Simulation summary

## Ga3AlP4 (P-43m), interstitial Co, an ordered alloy
r2SCAN meta-GGA results
remark: a lower state may be missing
unpaired-spin count for q = +1: 2
unpaired-spin count for q = 0: 1
unpaired-spin count for q = -1: 0.0
local magnetic moment on the Co atom in charge state +1, within its PAW sphere: 1.79 μB
local magnetic moment on the Co atom in charge state 0, within its PAW sphere: 1.12 μB

## monoclinic HfO2 (P21/c), Ti on Hf's site next to interstitial Li, net spin 1 μB at charge +2 and 0 μB at charge +1
HSE06 hybrid DFT results
remark: the same atoms are lower as another defect; the host also self-traps holes; such energies were too low in their lab check
E_opt (vertical), hole photoionization to the valence band from charge +2: 1.52 eV

## reaction Co(CH3CH(CH3)NCHCNCH(CH3)CH3)* → Co* + CH3CH(CH3)NCHCNCH(CH3)CH3* on Co/Si-terminated CoSi(100) precovered with 12.8 Si per nm², simulation cell of 1.56 nm² in the surface plane
harmonic transition-state theory on RPBE//rev-vdW-DF2 results
remark: the surface itself rearranges; the path may rise further; only an estimate, as no saddle converged
log10 of the forward rate coefficient in s⁻¹ at 200 °C: -3.4
log10 of the forward rate coefficient in s⁻¹ at 300 °C: -0.7
log10 of the forward rate coefficient in s⁻¹ at 400 °C: 1.2

## amorphous indium gallium zinc oxide with an atomic ratio of In:Ga:Zn = 1:4:1, O atom (bonded to 2 In and 2 Ga; to 1 In and 2 Ga without the defect; 3.46 Å from the defect) at an O vacancy (charge +2; the missing O was bonded to 2 In and 1 Ga; nearest metals In at 2.3 Å, Ga at 2.7 Å, In at 2.8 Å, Ga at 3.1 Å and Ga at 3.3 Å)
r2SCAN meta-GGA results
remark: such values missed their lab check; a learned potential made the glass
C_Q (e²qQ/h) of ¹⁷O: -3.45 MHz
quadrupole asymmetry parameter η: 0.71

## (001)-(2×1) surface of Si0.25Ge0.75, hydrogen-terminated away from the reaction site, reaction Cl* + H* → HCl(g) (recombinative desorption) at neighbouring atoms of two dimers in one row (Si-Cl and Si-H), 2.51 nm² slab cell
r2SCAN+rVV10 results
remark: one random arrangement of the alloy
d(Cl–H) at the TS (bond formed): 1.35 Å
transition-state interatomic distance of the Si–H bond broken in the reaction: 2.20 Å
transition-state interatomic distance of the Si–Cl bond broken in the reaction: 3.45 Å
lower-bound estimate of the transition structure's imaginary frequency: 125 cm^-1

## ZrO2/SiO2/(001) Si heterostructure, Si atom (bonded to 3 O at 1.62 to 1.67 Å and 1 Si at 2.51 Å; 1.4 Å from the defect's centre; 2.4 Å into the amorphous SiO2 from the Si/SiO2 interface at the channel's upper face) at an O vacancy (charge 0; 2.2 Å into the amorphous SiO2 from the Si/SiO2 interface at the channel's upper face) in a stack
PBEsol ΔSCF on HSE06 geometries results
remark: atoms' shifts narrowly missed their lab check; one small model of the interface; the frozen core made Si's shifts 12% too large in test molecules; includes this model's interface dipole
Si 2p binding energy shift with respect to the average in the interior of defect-free silicon: 2.89 eV
Si 2p initial-state shift with respect to the average binding energy in the interior of the silicon without the defect: 1.45 eV
screening contribution to the Si 2p binding-energy shift with respect to the average inside the silicon without the defect: 1.44 eV

## amorphous In-Ga oxide (In:Ga = 1:1), Ga atom (bonded to 4 O; 2.36 Å from the defect) at interstitial H (charge -1; as a hydroxyl; nearest metals Ga at 2.4 Å, In at 2.7 Å, In at 2.8 Å, Ga at 3.0 Å and Ga at 3.1 Å)
HSE06 on r2SCAN geometries results
remark: such values missed their lab check; a learned potential made the glass; it may ionize in a larger cell; metals trap two of the electrons, and in HSE06 such forms are almost never as stable as charge +1
⁷¹Ga QCC (C_Q): 26.6 MHz

## protonolysis reaction TaF5(g) + PH3(g) → Ta(PH2)F4(g) + HF(g)
CCSD(T)//ωB97X-D3(BJ) results
remark: the same calculation in ωB97M-V missed its lab check on activation energies; the saddle lies below the separated products; its basis overbinds saddles with such heavy atoms, so the barrier is probably too low
Δ‡H at 298 K (singlet PES, referenced to separated reactants): 118.7 kJ/mol

## heavily V-doped Si3Ge (P-4m2) with 2.08% substitution on the Si sublattice (7.5×10²⁰ cm⁻³), ordered alloy, periodic neutral dopants, site beside 2 Si and 2 Ge, undoped r2SCAN lattice, site symmetry mm2, no SOC
TASK on r2SCAN geometries results
remark: not checked against measurements; another form is close in energy, and other methods may prefer it
V d-band center (minority spin, in the conduction band) relative to the valence band maximum: 2.02 eV
minimum energy of the minority-spin V d band within the conduction band, measured from the valence-band edge: 1.17 eV
upper edge of the minority-spin vanadium d level in the conduction band above the valence-band maximum: 3.71 eV
degree of filling of the minority-spin vanadium d impurity level lying in the conduction band: 0.0 %
share on V of the minority-spin V d level in the conduction band: 42 %

## cristobalite-like germanium diselenide (I-42d), palladium at the germanium position
r2SCAN+rVV10 with HSE06 band edges results
remark: a charge may not be stable
lowest charge state that is stable: -3 e

## layered hexagonal (held flat) Al0.67Sc0.33N with Y on 16.7% of the cation sites, clamped to the wurtzite phase's (0001) plane at +3% biaxial strain, one quasi-random Al24Sc16Y8N48 cell
DFT-LDA results
remark: the same calculation in HSE06 missed its lab check
calculated band gap Eg (counting any defect levels): 0.90 eV

## niobium diboride (P6/mmm), one added atom of osmium, having replaced one B by kick-out, that B pushed off its site
r2SCAN meta-GGA results
Os site moment, m(Os): 0 μB
V_rel: 25.5 Å^3
closest Os-B contact: 1.99 Å

## the aqueous reaction H2O + C2H8O2Si2 (SMILES O[Si]1(O)C[SiH2]C1) → Si(OH)3(CH2SiH2CH3), undissociated molecules at 1 mol/L in pure water, no explicit solvent
r2SCAN-D4/SMD//B3LYP-D4 results
remark: checked against only a few measurements
ΔG_rxn at 25 °C: -154.5 kJ/mol

## formation of CH3Si(CH3)2SiHCl2 from SiH(CH3)3 and SiCl2 via gas-phase insertion
transition-state theory with Eckart tunneling on r2SCAN-D4//ωB97X-D3(BJ) results
remark: the same calculation in ωB97M-V missed its lab check on rates; may be far slower at low pressure
log10 of the high-pressure-limit rate constant (cm³ molecule⁻¹ s⁻¹) at 100 °C: -18.6
log10 of the high-pressure-limit rate constant (cm³ molecule⁻¹ s⁻¹) at 200 °C: -17.8
log10 of the high-pressure-limit rate constant (cm³ molecule⁻¹ s⁻¹) at 300 °C: -17.2
log10 of the high-pressure-limit rate constant (cm³ molecule⁻¹ s⁻¹) at 400 °C: -16.7

## CuAu-I ordered InGaAs2, defect pair of carbon at the arsenic position and carbon at the arsenic position, In and Ga in alternate (001) planes (the real alloy is mostly random), charge +2, C1 symmetry, local vibrational mode: the 4th highest of 4 found about its light atoms
r2SCAN meta-GGA results
remark: may lie within the host's longitudinal optical band
wave number within the harmonic approximation: 281 cm^-1
harmonic vibrational frequency with carbon-13 substituted for both of the defect's carbon-12 atoms: 278 cm^-1

## Si(100)-(2×1), with one H on each dimer atom, band of the symmetric C-H stretch of CH3 bonded to N (2 modes per cell) at the reacting site after the step Si-H* + Mo(NtBu)2(NMe2)2 → Si-Mo(NtBu)2(NMe2)* + HNMe2, 1.2 nm² cell
rev-vdW-DF2 results
remark: not checked against measurements; the product may have lower forms
infrared intensity I⊥ (per cell, field perpendicular to the surface plane): 33 km/mol

## H3O⁺-mediated Ge–Si bond hydrolysis in GeH(SiH3)2–SiH3 (SiGe cluster model) in aqueous solution, direct reaction in 1 M etchant without forming an adduct, 3 extra explicit solvent waters
ωB97M-V/SMD//B3LYP-D4 results
remark: this method missed its lab check
relative electronic energy of the pre-reactive complex (separated reactants set to zero): -22.2 kJ/mol
relative electronic energy of the TS (Ge-O formation, Ge-Si cleavage, 2 H transfers) vs. separated reactants: 155.8 kJ/mol
electronic energy of the product complex relative to the isolated reactants: -4.8 kJ/mol

## hydroxylated α-cristobalite SiO2(101) (single silanols, 4.9 OH/nm²), surface O atom (bonded to Si, and to V of the adsorbate; 0.3 Å below the adsorbate-free surface's top heavy atom) beside the adsorbed product of the step O-VCl3* + H2O → O-VCl2(OH)* + HCl (earlier: VCl4 binds at O-H and loses Cl as HCl), surface coverage 0.61 nm⁻²
r2SCAN on r2SCAN+rVV10 geometries results
remark: the product may have lower forms
ground-state q_Bader(O): -1.33 e
q_Bader(O) with the core hole (hole charge included): -0.81 e

## F diffusion along the bcc W Σ5[001](210) STGB
GGA-PBEsol results
remark: the same calculation in r2SCAN missed its lab check
energy of the segregated solute minus that at its most stable site in bulk W: -3.17 eV

## clean anatase TiO2(101), reaction H2O → OH* + H* (dissociative adsorption), periodic cell with a 1.16 nm² cross section
r2SCAN+rVV10 results
change in the supercell dipole normal to the surface (positive outward), products adsorbed vs. before the step: 0.16 e Å

## bixbyite yttrium oxide, zirconium at the yttrium position, at the Y site with 6 O neighbors (average distance 2.28 Å), spin moment 1 μB in the 0 charge state and 0 μB in the -1 charge state, with the -1 charge state in a metastable structure
HSE06 hybrid DFT results
remark: a lower electronic state was found; the host also self-traps holes; such values missed their lab check
emission linewidth at 0 K for hole capture by the -1 charge state: 0.50 eV

## Mo(NH3)(CO)5* → Mo(NH2)(CO)5* + H* on the Mo/N-terminated β-Mo2N(001) surface
RPBE//rev-vdW-DF2 results
remark: this method puts whole depositions too far uphill
reaction energy for separately adsorbed reactants and products: 0.17 eV

## hydroxyl-covered MgO(111) bearing 13.1 bridge-bonded OH per nm², C atom (in C5H5MgO3; bonded to H, O and 2 C; one of 2 alike) of the adsorbed product of the step O-Mg(C5H5)* + O3 → O-Mg(C5H5O3)* (earlier: MgCp2 binds at O-H and loses Cp as CpH), surface coverage 1.09 nm⁻²
PBEsol ΔSCF on r2SCAN+rVV10 geometries results
remark: its lab check passed, but had no case like this; the product may have lower forms
C 1s core-level binding energy (CLBE, from the surface's pre-adsorption vacuum level, aligned to one measured peak): 289.37 eV

## Ti at the Σ13 (510) symmetric tilt grain boundary about [001] in fcc Al, one solute per 1.22 nm² of boundary area
RPBE results
remark: only its sign in r2SCAN was checked against measurements; may depend on the cell's size
Rice-Wang change in work of separation per solute atom, solute left in its as-cleaved position (negative if embrittling): 1.12 eV